## PbSnSTe (space group Pmm2)
PBE results
volume: 31.9 Å³/atom

## SnMgGe2N4 (space group Cm)
PBEsol results
electron effective mass: 0.56 m₀

## CaPbSn2F4I4 (space group P4mm), superlattice with a 1 + 1 repeat
LDA results
volume: 23.8 Å³/atom

## ScSbSe2Te, ultrathin sheet, double layer, no relative rotation, tellurium above deeper-lying selenium
revTPSS results
remark: doubtful
workfunction: 3.85 eV